{"compound": "lutetium-doped Hf0.5Zr0.5O2 in the polar Pca2_1 phase, Lu on 12.5% of cation sites with compensating V_O on 3.12% of O sites", "system": "relaxed lattice parameters and positions (zero stress), one Hf14Zr14Lu4O62 SQS, no configurational averaging", "method": "r2SCAN+rVV10", "volume per cation [Å3]": 33.95, "mean displacement of the anions along the polar axis from the cubic fluorite positions [angstrom]": 0.234}
{"compound": "clean, unfunctionalized surface of amorphous HfO2", "system": "tetrakis(ethylmethylamido)hafnium adsorbed, 1.19 nm² of surface per supercell", "method": "ωB97M-V//r2SCAN+rVV10", "remark": "not checked against measurements; crowded by its periodic images; one patch of a glass that a learned potential made; the adsorbed molecule has a nearly broken bond", "adsorption energy of the intact molecule, negative when bound [eV]": -3.98}
{"compound": "ion-pair production in the gas phase (e + SiH2I → SiHI⁺ + H⁻ + e)", "method": "r2SCAN-D4//ωB97X-D3(BJ)", "remark": "not checked against measurements", "Eth (thermochemical, 0 K) [eV]": 10.58}
{"compound": "C2H2O2S²⁻ in aqueous solution", "system": "singlet; ligand, in any protonation state: thioglycolate", "method": "B3LYP-D4/C-PCM with no outer waters", "zero-point vibrational energy (ZPVE) [kJ/mol]": 104.7}
{"compound": "the gas-phase dissociative electron attachment e⁻ + SiMeI3 → SiMeI2 + I⁻", "method": "r2SCAN-D4//ωB97X-D3(BJ)", "remark": "not checked against measurements", "Eth (thermochemical, 0 K) [eV]": -0.08}
{"compound": "TiSi2", "space_group": "Fddd", "system": "Zn on Si's site", "method": "PBEsol on r2SCAN geometries", "remark": "not checked against measurements", "defect formation energy of dissolved Zn, chemical potentials fixed by bulk Zn and bulk Si [eV]": 1.30}
{"compound": "clean GaSb (110)", "system": "reaction Mg (adatom) + Ga (top layer) → Mg (top layer) + Ga (adatom) (an adatom's exchange into the top layer), slab model with a 1.58 nm² lateral cell", "method": "transition-state theory on HSE06-D3(BJ)//r2SCAN+rVV10", "remark": "not checked against measurements", "log10 of the rate constant in s⁻¹ at 400 °C": 7.4, "log10 of the rate constant in s⁻¹ at 550 °C": 8.4, "log10 of the rate constant in s⁻¹ at 700 °C": 9.1}
{"compound": "non-crystalline SiO2 with 4.1 surface OH groups per square nanometer", "system": "reaction O-H* + TiCl4 → O-TiCl3* + HCl at a full inhibitor layer of acetic acid (bound by AcOH + OH* → C2H3O2* + H2O; 3.4 per nm²), less one molecule per cell,, supercell area 1.45 nm², p_gas = 10 Pa", "method": "transition-state theory on ωB97M-V//r2SCAN+rVV10", "remark": "not checked against measurements; one patch of a glass that a learned potential made; the slab has a lower form; with estimated vibrations", "log10 of net reaction events per site per second at 150 °C, disregarding competing reactions": -1.4, "log10 of net reaction events per site per second at 250 °C, disregarding competing reactions": -1.1, "log10 of net reaction events per site per second at 350 °C, disregarding competing reactions": -0.9}
{"compound": "amorphous In-Ga-O with In:Ga = 3:1", "system": "O atom (bonded to 3 In at 2.00 to 2.10 Å), defect-free, melt-quenched sample 2", "method": "r2SCAN with semicore states", "remark": "such values missed their lab check; a learned potential made the glass", "oxygen-17 quadrupolar coupling C_Q [MHz]": 4.70}
{"compound": "non-crystalline In–Ga–Zn oxide with [In]:[Ga]:[Zn] = 2:2:1", "system": "In atom (bonded to 5 O at 2.09 to 2.23 Å) (the lower in coupling of 2 such), defect-free, melt-quenched sample 5", "method": "r2SCAN with semicore states", "remark": "such values missed their lab check, which had only other elements; a learned potential made the glass; the sign means little, as η is near 1", "¹¹⁵In NQCC (C_Q) [MHz]": 194}
{"compound": "AlN(10-10), with one NH2 on each top Al and one H on each top N", "system": "band of the N-H stretch of weakly hydrogen-bonded NH bonded to three Al (2 modes per cell) at the reacting site before the step N-H* + SiMe3(NMe2) → N-SiMe3* + HNMe2, 0.9 nm² cell", "method": "r2SCAN+rVV10", "remark": "rough for a hydrogen-bonded group", "ν_anh (Morse estimate) [1/cm]": 3123}
{"compound": "diamond cubic Si", "system": "Ir_Si", "method": "DD-RSH-CAM", "remark": "unreliable, as a larger cell changes the relaxation energy greatly", "average phonon energy ⟨ħω⟩ for hole trapping at a defect of charge 0 [meV]": 36}